Calculated properties

Task: estimate the DFT (PBE) result for Mg2Ni2Sn (P4/mbm).
Answer: E_f -0.2 eV/atom